Relaxed structures from a DFT study of the aqueous cleavage of the Si-C bond of Si(OSiH3)2(OH)-CH3 (a cluster model of a low-k organosilicate) by H3PO4; 3 further explicit waters

They can include metastable forms and fragments. Learned potentials proposed many of the starting structures.

The reactants' complex (1 C, 19 H, 10 O, 1 P and 3 Si atoms, singlet), relaxed in B3LYP-D4 in a continuum of water:
34
pbc="F F F"
O 1.222 -0.141 0.655
Si -0.156 0.028 1.535
O -1.429 -0.26 0.521
Si -2.609 -1.419 0.349
O -0.208 -1.126 2.685
Si -0.465 -1.654 4.221
C -0.224 1.727 2.227
O 0.953 2.747 -1.763
P 2.437 2.247 -1.682
O 2.559 0.945 -2.564
O 2.729 1.836 -0.184
O 3.385 3.29 -2.127
O -0.851 -1.175 -3.273
O -1.089 1.22 -1.872
O 1.379 -1.266 -1.74
H 1.221 -0.682 -0.182
H -3.44 -1.472 1.574
H -3.43 -1.024 -0.816
H -1.985 -2.741 0.11
H 0.746 -2.368 4.689
H -1.622 -2.579 4.222
H -0.744 -0.502 5.112
H -1.116 1.856 2.859
H -0.26 2.468 1.414
H 0.669 1.93 2.84
H -1.004 0.445 -2.472
H 2.115 0.101 -2.238
H 2.146 1.107 0.19
H -0.688 -1.207 -4.229
H -1.597 -1.777 -3.119
H -1.271 0.817 -0.999
H 0.178 2.071 -1.796
H 1.889 -2.082 -1.86
H 0.559 -1.359 -2.288

The products' complex (1 C, 19 H, 10 O, 1 P and 3 Si atoms, singlet), relaxed in B3LYP-D4 in a continuum of water:
34
pbc="F F F"
O -1.465 1.307 -1.785
Si -0.955 -0.016 -1
O 0.056 -0.876 -1.906
Si 1.103 -2.095 -2.261
O -2.231 -0.89 -0.566
Si -3.311 -1.377 0.582
C 0.235 -2.695 1.522
O 1.146 0.885 2.454
P 1.122 1.145 0.923
O 0.852 2.69 0.767
O -0.179 0.433 0.391
O 2.354 0.674 0.247
O -1.085 0.97 3.721
O 0.552 3.14 -1.821
O 2.585 1.479 -2.386
H -0.812 2.04 -1.914
H 1.539 -1.919 -3.664
H 0.413 -3.397 -2.106
H 2.273 -2.037 -1.358
H -2.935 -0.802 1.896
H -3.293 -2.854 0.652
H -4.658 -0.902 0.193
H 0.546 -3.594 2.073
H -0.367 -2.049 2.177
H -0.365 -2.993 0.651
H 0.252 0.944 2.95
H 0.754 2.996 -0.189
H 1.123 -2.142 1.186
H -1.484 1.855 3.705
H -1.729 0.398 3.271
H 0.548 4.017 -2.233
H 1.346 2.65 -2.171
H 3.46 1.864 -2.545
H 2.61 1.149 -1.456

An intermediate (1 C, 19 H, 10 O, 1 P and 3 Si atoms, singlet), relaxed in B3LYP-D4 in a continuum of water:
34
pbc="F F F"
O 1.164 0.974 -0.785
Si 1.624 0.362 0.576
O 1.765 -1.184 0.788
Si 1.499 -2.816 1.013
O 2.529 1.291 1.467
Si 3.487 1.653 2.788
C -0.256 0.677 2.269
O -1.904 -1.516 -3.222
P -0.48 -1.591 -2.473
O -0.804 -1.858 -0.945
O 0.365 -2.702 -2.986
O 0.056 -0.17 -2.632
O -2.664 -0.373 0.101
O -1.509 2.018 -3.076
O -2.08 2.217 -0.408
H 0.67 0.439 -1.592
H 2.562 -3.274 1.934
H 1.615 -3.499 -0.287
H 0.172 -2.996 1.631
H 2.653 2.412 3.742
H 4.612 2.468 2.289
H 3.961 0.385 3.381
H -0.118 1.711 2.6
H 0.434 -0.006 2.78
H -0.222 0.657 1.148
H -2.345 -2.378 -3.308
H -1.512 -1.254 -0.539
H -1.282 0.323 2.438
H -2.488 0.591 -0.073
H -3.496 -0.566 -0.356
H -2.287 1.776 -3.602
H -0.979 1.186 -3.006
H -1.919 2.22 -1.385
H -2.824 2.822 -0.27

An intermediate (1 C, 19 H, 10 O, 1 P and 3 Si atoms, singlet), relaxed in B3LYP-D4 in a continuum of water:
34
pbc="F F F"
O 2.062 0.87 0.105
Si 1.409 0.34 1.392
O 1.522 1.108 2.771
Si 1.176 1.173 4.406
O 0.883 -1.14 1.571
Si 0.538 -2.688 1.042
C -0.992 1.757 1.074
O -0.471 -0.92 -1.34
P 0.036 -0.091 -2.572
O 1.243 -0.918 -3.135
O -0.985 0.161 -3.621
O 0.599 1.275 -2.018
O -3.483 0.905 -2.785
O 3.301 -0.897 -1.576
O -2.913 -0.589 -0.599
H 1.187 1.181 -1.203
H 2.462 1.338 5.113
H 0.506 -0.085 4.799
H 0.292 2.337 4.62
H 0.95 -3.582 2.146
H 1.316 -2.984 -0.175
H -0.916 -2.788 0.817
H -0.157 2.458 0.952
H -1.422 1.845 2.08
H -0.709 0.699 0.902
H -1.436 -0.771 -1.03
H 2.085 -0.936 -2.554
H -1.744 1.964 0.301
H -2.61 0.665 -3.182
H -4.148 0.552 -3.396
H 4.085 -0.502 -1.989
H 2.982 -0.232 -0.919
H -3.272 -0.059 -1.359
H -3.377 -1.44 -0.637

An intermediate (1 C, 19 H, 10 O, 1 P and 3 Si atoms, singlet), relaxed in B3LYP-D4 in a continuum of water:
34
pbc="F F F"
O -0.531 0.719 1.333
Si 0.25 -0.732 0.953
O 0.807 -0.919 2.598
Si 0.768 -1.878 3.909
O 1.842 -0.651 0.379
Si 3.241 -0.549 1.266
C -0.694 -2.332 0.767
O 1.734 -0.728 -2.28
P 0.372 0.074 -2.154
O -0.322 -0.316 -0.86
O 0.802 1.596 -2.075
O -0.424 -0.192 -3.403
O -3.006 2.454 -1.859
O -2.317 1.284 -3.981
O -0.776 2.751 -0.347
H -0.446 0.934 2.274
H -0.602 -1.958 4.486
H 1.678 -1.319 4.942
H 1.211 -3.264 3.6
H 3.498 -1.772 2.061
H 4.322 -0.411 0.258
H 3.255 0.643 2.144
H -0.264 -2.92 -0.06
H -0.69 -2.96 1.67
H -1.741 -2.121 0.498
H 2.086 -0.844 -1.36
H -0.556 3.596 0.073
H 0.242 2.14 -1.435
H -2.623 1.754 -3.093
H -3.631 1.919 -1.345
H -1.5 0.629 -3.743
H -3.06 0.745 -4.305
H -2.218 2.584 -1.267
H -0.709 2.045 0.358

An intermediate (1 C, 19 H, 10 O, 1 P and 3 Si atoms, singlet), relaxed in B3LYP-D4 in a continuum of water:
34
pbc="F F F"
O -1.17 1.327 -1.397
Si -0.878 -0.021 -0.421
O -2.545 -0.523 -0.495
Si -3.564 -1.678 -1.013
O -0.959 0.191 1.253
Si -2.278 -0.053 2.231
C -0.064 -1.556 -1.101
O 3.002 1.361 0.929
P 2.351 0.986 -0.444
O 3.134 -0.238 -1.014
O 2.646 2.117 -1.467
O 0.886 0.767 -0.249
O 1.192 1.132 2.718
O 0.518 3.187 -2.311
O 3.412 -2.265 0.568
H -2.088 1.361 -1.705
H -3.58 -1.766 -2.499
H -4.936 -1.353 -0.547
H -3.198 -3.02 -0.483
H -1.798 0.249 3.603
H -2.751 -1.457 2.204
H -3.394 0.866 1.913
H 0.627 -1.97 -0.35
H 0.538 -1.306 -1.988
H -0.776 -2.347 -1.379
H 0.442 0.775 2.179
H 3.235 -1.031 -0.381
H 0.318 4.024 -1.864
H 1.377 0.454 3.386
H 2.335 1.286 1.71
H 1.798 2.613 -1.819
H -0.157 2.534 -1.973
H 2.545 -2.648 0.78
H 3.781 -1.995 1.425
